First-principles data

[r2SCAN-D4/SMD//B3LYP-D4] wet-etch step in which F⁻, with NH4⁺ present, breaks the Si-Si bond of Si(OH)F-Si on an edge of a ten-atom silicon cluster terminated by H (cluster model of the (100) Si face), in aqueous solution, explicit solvation by 3 extra waters, 1 molar etchant in preassociated form, associative channel (remark: this method missed its lab check): maximum Gibbs energy rise from the reactants or any minimum to a later transition state at 25 °C = 29.9 kJ/mol, log10 of the per-bond transition state theory rate in s⁻¹ at 25 °C with 1 M preformed etchant complex = 7.6
[ωB97M-V/C-PCM//B3LYP-D4] Zr–O cleavage reaction ZrF3–OSi(OH)3 + HF + H3O⁺ in water (zirconium silicate cluster model), 1 M preassembled etchant plus 3 more explicit water molecules, initial binding of the incoming ligand at the metal, not the lowest channel identified (remark: this method missed its lab check; the metal has fewer neighbors than in many solids, so may react far more easily than its film; the metal may hold too few waters; ωB97M-V's barriers on metals are below measured ones; forms with a further bridge, which can be much lower, were left out): maximum Gibbs energy rise from the reactants or any minimum to a later transition state at 25 °C = 25.2 kJ/mol
[ωB97M-V/SMD//B3LYP-D4] hydrolysis of the Ge-Ge bond in GeH2(GeH3)-GeH3 (a cluster model of germanium) in aqueous solution, 1 M etchant, no further explicit water, direct path not via an adduct (remark: this method missed its lab check; ωB97M-V's barriers for Ge and SiGe are far above those from measured etch rates): maximum Gibbs energy rise from the reactants or any minimum to a later transition state at 25 °C = 197.8 kJ/mol, log₁₀(k_TST/s⁻¹) per bond (pure H₂O, 25 °C) = -21.9
[PBE0-D3(BJ)/SMD//B3LYP-D4] aqueous In-N scission with H3PO4 as the etching species (InCl2(H2O)-NHIn(OH)2(H2O) cluster for InN), 3 additional explicit water molecules, 1 M etchant, alternative to the lowest pathway found, incoming group binds to the metal first (remark: this method missed its lab check; the metal has fewer neighbors than in many solids, so may react far more easily than its film; the metal may hold too few waters; ωB97M-V's barriers on metals are below measured ones; forms with a further bridge, which can be much lower, were left out): maximum Gibbs energy rise from the reactants or any minimum to a later transition state at 25 °C = 69.3 kJ/mol
[ωB97M-V/SMD//B3LYP-D4] F⁻-induced Ge–N scission under aqueous conditions in the GeF3-NH2 cluster model of an oxidized germanium nitride surface, 3 added explicit waters, c(etchant) = 1 mol/L, along the associative path (remark: this method missed its lab check): maximum Gibbs energy rise from the reactants or any minimum to a later transition state at 25 °C = 72.2 kJ/mol, log10 of the Eyring rate constant per bond (s⁻¹) at 25 °C and 1 M etchant = 0.1
[PBE0-D3(BJ)/SMD//B3LYP-D4] aqueous oxidation of the Ge-Si bond of GeH2-Si on an edge of a ten-atom cage cut from silicon and capped with H, as on a (100) face, with Si elsewhere (a cluster model of SiGe) by peracetic acid, microsolvated by 3 additional waters, etchant at 1 mol L⁻¹, alternative to the lowest-energy path found, oxidation in a single step (remark: this method missed its lab check; ωB97M-V's barriers for Ge and SiGe are far above those from measured etch rates): maximum Gibbs energy rise from the reactants or any minimum to a later transition state at 25 °C = 104.6 kJ/mol
[ωB97M-V/C-PCM//B3LYP-D4] the aqueous cleavage of the Si-C bond of Si(OH)3-CH3 (a cluster model of a low-k organosilicate) by HF, no further explicit waters, etchant at 1 mol/L, an alternative to the lowest path found, direct path with no adduct (remark: this method missed its lab check): maximum Gibbs energy rise from the reactants or any minimum to a later transition state at 25 °C = 172.6 kJ/mol
[ωB97M-V/SMD//B3LYP-D4] acid attack by aqueous H3O⁺ on the silicon nitride model cluster SiF3-NHSiH3 with hydrolysis of its Si–N bond, 2 additional explicit water molecules, 1 M etchant, associative pathway, not the lowest path found (remark: this method missed its lab check; ωB97M-V's Si-N barriers are far below those from measured etch rates): maximum Gibbs energy rise from the reactants or any minimum to a later transition state at 25 °C = 53.5 kJ/mol
[ωB97M-V/SMD//B3LYP-D4] the aqueous cleavage of the Ge-N bond of GeF3-NHGe(OH)3 (a cluster model of the oxidised surface of a nitride of Ge) by HF, 3 further explicit waters, etchant at 1 mol/L, an alternative to the lowest path found, associative path (remark: this method missed its lab check): maximum Gibbs energy rise from the reactants or any minimum to a later transition state at 25 °C = 57.0 kJ/mol
[ωB97M-V/SMD//B3LYP-D4] H3PO4-aided water attack on the Si–H bond of Si(OSiH3)(SiH3)2–H in aqueous solution, modelling the native oxide of silicon, 3 added explicit waters, c(etchant) = 1 mol/L, along the associative path (remark: this method missed its lab check): maximum Gibbs energy rise from the reactants or any minimum to a later transition state at 25 °C = 104.2 kJ/mol, log10 of the Eyring rate constant per bond (s⁻¹) at 25 °C and 1 M etchant = -5.5, log k_2 (Eyring, per bond, k_2 in M⁻¹ s⁻¹, 25 °C, infinite dilution) = -5.5
[r2SCAN-D4/SMD//B3LYP-D4] aqueous cleavage of the Ti-N bond of Ti(OOH)(OH)2-NHTi(OH)3 (a cluster model of titanium nitride in peroxide) by HCl, 1 M preassembled etchant plus 3 more explicit water molecules, initial binding of the incoming ligand at the metal, not the lowest channel identified (remark: this method missed its lab check; rough, as a constrained structure stands in for a saddle; the metal has fewer neighbors than in many solids, so may react far more easily than its film; the metal may hold too few waters; ωB97M-V's barriers on metals are below measured ones; forms with a further bridge, which can be much lower, were left out): maximum Gibbs energy rise from the reactants or any minimum to a later transition state at 25 °C = 74.4 kJ/mol
[ωB97M-V/SMD//B3LYP-D4] aqueous HF + H3PO4 etch step that breaks the Si-O bond of the SiO2 model cluster Si(OH)F2-OSiH3, explicit solvation by 3 extra waters, 1 molar etchant in preassociated form, associative channel (remark: this method missed its lab check): maximum Gibbs energy rise from the reactants or any minimum to a later transition state at 25 °C = 41.6 kJ/mol, log10 of the per-bond transition state theory rate in s⁻¹ at 25 °C with 1 M preformed etchant complex = 5.5
[PBE0-D3(BJ)/SMD//B3LYP-D4] the aqueous cleavage of the Si-N bond of Si(NH2)3-NH2 (a cluster model of silicon nitride) by HF2⁻, 6 further explicit waters, etchant at 1 mol/L, associative path (remark: this method missed its lab check; ωB97M-V's Si-N barriers are far below those from measured etch rates): maximum Gibbs energy rise from the reactants or any minimum to a later transition state at 25 °C = 27.4 kJ/mol, log10 of the Eyring rate constant per bond (s⁻¹) at 25 °C and 1 M etchant = 8.0
[LC-ωPBE-D3(BJ)/SMD//B3LYP-D4] H3PO4-mediated Si–N bond breaking with H3O⁺ participation in the Si(NHSiH3)2(NH2)-NH2 cluster model of SiN_x in aqueous media, explicit solvation by 3 extra waters, 1 molar etchant in preassociated form, associative channel (remark: this method missed its lab check; ωB97M-V's Si-N barriers are far below those from measured etch rates): maximum Gibbs energy rise from the reactants or any minimum to a later transition state at 25 °C = 31.1 kJ/mol, log10 of the per-bond transition state theory rate in s⁻¹ at 25 °C with 1 M preformed etchant complex = 7.4
[ωB97M-V/SMD//B3LYP-D4] Si–Si bond cleavage by aqueous NH2O⁻ at the (111)-like SiH-Si corner site of the H-terminated Si10 cage cluster, 3 added explicit waters, c(etchant) = 1 mol/L, along the associative path (remark: this method missed its lab check): maximum Gibbs energy rise from the reactants or any minimum to a later transition state at 25 °C = 69.2 kJ/mol, log10 of the Eyring rate constant per bond (s⁻¹) at 25 °C and 1 M etchant = 0.7, log k_2 (Eyring, per bond, k_2 in M⁻¹ s⁻¹, 25 °C, infinite dilution) = 0.7
[PBE0-D3(BJ)/SMD//B3LYP-D4] Si-O bond breaking by H3PO4(aq) plus H3O⁺(aq) in SiO2 modeled as a Si(OSiH3)(OH)2-OH cluster, 3 additional explicit waters, 1 M preassociated etchant, second alternative path, associative mechanism (remark: this method missed its lab check): maximum Gibbs energy rise from the reactants or any minimum to a later transition state at 25 °C = 67.7 kJ/mol
[PBE0-D3(BJ)/SMD//B3LYP-D4] Si–Br bond-breaking reaction of Si(SiH3)3–Br, a cluster model for Si following halogen-based etching, with HF2⁻(aq), with 1 more explicit water and 1 M etchant, adduct-forming associative path (remark: this method missed its lab check; rough, as its top isn't a saddle; with so few waters the barrier may be far off): maximum Gibbs energy rise from the reactants or any minimum to a later transition state at 25 °C = 36.3 kJ/mol, log10 of the Eyring rate constant per bond (s⁻¹) at 25 °C and 1 M etchant = 6.4
[ωB97M-V/C-PCM//B3LYP-D4] aqueous cleavage of the Si-O bond of Si(OH)3-OPO(OH)2 (a cluster model of phosphosilicate glass) by HF with HCl, 3 extra explicit H2O, [preassociated etchant] = 1 M, associative alternative to the lowest-energy path found (remark: this method missed its lab check): maximum Gibbs energy rise from the reactants or any minimum to a later transition state at 25 °C = 52.3 kJ/mol
[LC-ωPBE-D3(BJ)/SMD//B3LYP-D4] reaction SiF3-OHf(OH)3 + H2O assisted by H3PO4 (aqueous Si–O cleavage, Hf silicate cluster model), 3 added explicit waters, c(etchant) = 1 mol/L, along the associative path (remark: this method missed its lab check; the metal has fewer neighbors than in many solids, so may react far more easily than its film; the metal may hold too few waters; forms with a further bridge, which can be much lower, were left out): free energy of activation ΔG_act (25 °C, max. rise from reactants or any prior minimum, even off-path) = 52.9 kJ/mol, log10 of the Eyring rate constant per bond (s⁻¹) at 25 °C and 1 M etchant = 3.5
[r2SCAN-D4/SMD//B3LYP-D4] the aqueous cleavage of the Ti-O bond of Ti(OH)3-OTi(OH)3 (a cluster model of TiO2) by F⁻, 1 further explicit water, etchant at 1 mol/L, an alternative to the lowest path found, a path on which the metal first binds the new group (remark: this method missed its lab check; the metal has fewer neighbors than in many solids, so may react far more easily than its film; the metal may hold too few waters; with so few waters the barrier may be far off; ωB97M-V's barriers on metals are below measured ones; forms with a further bridge, which can be much lower, were left out): maximum Gibbs energy rise from the reactants or any minimum to a later transition state at 25 °C = 48.4 kJ/mol
[ωB97M-V/C-PCM//B3LYP-D4] Si-C scission of Si(OH)3-CH2F by undissociated HF in water, modelling a low-k film before or after plasma exposure, 3 added explicit waters, c(etchant) = 1 mol/L, along the associative path (remark: this method missed its lab check): maximum Gibbs energy rise from the reactants or any minimum to a later transition state at 25 °C = 150.2 kJ/mol, log10 of the Eyring rate constant per bond (s⁻¹) at 25 °C and 1 M etchant = -13.5
[LC-ωPBE-D3(BJ)/SMD//B3LYP-D4] Si-O bond breaking by OH⁻ (aqueous, SiO_xN_y cluster model Si(OH)3-OSi(NH2)3), 3 added explicit waters, c(etchant) = 1 mol/L, along the associative path (remark: this method missed its lab check): maximum Gibbs energy rise from the reactants or any minimum to a later transition state at 25 °C = 59.2 kJ/mol, log10 of the Eyring rate constant per bond (s⁻¹) at 25 °C and 1 M etchant = 2.4
[PBE0-D3(BJ)/SMD//B3LYP-D4] Si-Si bond oxidation by H2O2 with F⁻ ions in aqueous solution, SiH(SiH3)F-SiH3 cluster model of silicon, stepwise oxidation mechanism, with 3 additional explicit waters, etchant as a preformed complex at 1 M (remark: this method missed its lab check): free energy of activation ΔG_act (25 °C, max. rise from reactants or any prior minimum, even off-path) = 39.5 kJ/mol, log10 of the per-bond transition state theory rate in s⁻¹ at 25 °C with 1 M preformed etchant complex = 5.9
[DLPNO-CCSD(T)/CBS//B3LYP-D4 plus ωB97M-V/SMD solvation] hydrolysis of the Si-P bond of Si(OH)3-PH2 (a cluster model of phosphorus-doped silicon) in aqueous solution, competing direct path, no adduct formed, not the lowest path found, 3 extra explicit waters, pure water (remark: this method missed its lab check): maximum Gibbs energy rise from the reactants or any minimum to a later transition state at 25 °C = 117.3 kJ/mol
[ωB97M-V/C-PCM//B3LYP-D4] aqueous Si-O scission with HF as the etching species (Si(OH)3-OSi(OH)3 cluster for SiO2), 4 additional explicit water molecules, 1 M etchant, associative pathway, not the lowest path found (remark: this method missed its lab check): maximum Gibbs energy rise from the reactants or any minimum to a later transition state at 25 °C = 73.4 kJ/mol
[DLPNO-CCSD(T)/CBS//B3LYP-D4 plus ωB97M-V/SMD solvation] HCl-assisted H2O2 oxidation of the Si–H bond in SiH2(SiH3)-H in water (Si cluster model), one-step oxidation by 1 molar preassociated etchant with 3 added explicit waters (remark: this method missed its lab check): maximum Gibbs energy rise from the reactants or any minimum to a later transition state at 25 °C = 131.4 kJ/mol, log10 of the per-bond transition state theory rate in s⁻¹ at 25 °C with 1 M preformed etchant complex = -10.2
[r2SCAN-D4/SMD//B3LYP-D4] aqueous Si(OH)2F-OSi(OH)3 + F⁻ reaction (Si–O cleavage, SiO2 cluster model), 6 added explicit waters, c(etchant) = 1 mol/L, along the associative path (remark: this method missed its lab check): maximum Gibbs energy rise from the reactants or any minimum to a later transition state at 25 °C = 57.7 kJ/mol, log10 of the Eyring rate constant per bond (s⁻¹) at 25 °C and 1 M etchant = 2.7
[r2SCAN-D4/SMD//B3LYP-D4] aqueous cleavage of the Si-O bond of Si(CH3)2-O in the ring Si(CH3)2O(SiH2O)3 (a cluster model of a low-k organosilicate) by water, microsolvated by 3 additional waters, in pure water, direct adduct-free channel (remark: this method missed its lab check): maximum Gibbs energy rise from the reactants or any minimum to a later transition state at 25 °C = 118.0 kJ/mol, log₁₀(k_TST/s⁻¹) per bond (pure H₂O, 25 °C) = -7.9
[PBE0-D3(BJ)/SMD//B3LYP-D4] the aqueous oxidation of the Si-H bond of SiH-H on an edge of a ten-atom cage cut from silicon and capped with H, as on a (100) face (a cluster model of silicon) by H2O2 with F⁻, 3 further explicit waters, etchant at 1 mol/L, its parts already together, multistep oxidation (remark: this method missed its lab check): maximum Gibbs energy rise from the reactants or any minimum to a later transition state at 25 °C = 109.0 kJ/mol, log10 of the per-bond transition state theory rate in s⁻¹ at 25 °C with 1 M preformed etchant complex = -6.3
[r2SCAN-D4/SMD//B3LYP-D4] reaction of H3O⁺(aq) with the InN model cluster In(OH)2(H2O)-NHIn(OH)2(H2O) that hydrolyzes the In–N bond, extra explicit H2O: 3, etchant: 1 mol/L, reaction type: hydrolysis (remark: this method missed its lab check; the metal has fewer neighbors than in many solids, so may react far more easily than its film; the metal may hold too few waters; ωB97M-V's barriers on metals are below measured ones; forms with a further bridge, which can be much lower, were left out): maximum Gibbs energy rise from the reactants or any minimum to a later transition state at 25 °C = 75.3 kJ/mol, log10 of the Eyring rate constant per bond (s⁻¹) at 25 °C and 1 M etchant = -0.4
[ωB97M-V/SMD//B3LYP-D4] the aqueous cleavage of the Al-As bond of Al(OH)2(H2O)-AsH2 (a cluster model of AlAs) by H3PO4, 3 further explicit waters, etchant at 1 mol/L, a path on which the metal first binds the new group (remark: this method missed its lab check; the metal has fewer neighbors than in many solids, so may react far more easily than its film; the metal may hold too few waters; ωB97M-V's barriers on metals are below measured ones): maximum Gibbs energy rise from the reactants or any minimum to a later transition state at 25 °C = 56.1 kJ/mol, log10 of the Eyring rate constant per bond (s⁻¹) at 25 °C and 1 M etchant = 3.0
[r2SCAN-D4/SMD//B3LYP-D4] SiH3-H Si-H oxidation by H2O2 with NH3, aqueous, single-step oxidation, alternative to the lowest path found, 3 added explicit waters, 1 M preassembled etchant (remark: this method missed its lab check): maximum Gibbs energy rise from the reactants or any minimum to a later transition state at 25 °C = 67.4 kJ/mol